crystal  functional  V-O distance to the leaving ligand in the reactant [Å]  total Wiberg-Mayer bond order to the leaving ligand  relaxed force constant of the bond that breaks [N/m]  Bader charge on the leaving ligand in the reactant [e]  electronic dissociation energy to unrelaxed fragments [kJ/mol]
gas-phase reaction V(OMe)4 → V(OMe)3 + OMe  PBE0-D3(BJ)  1.772  0.93  389  -0.54  390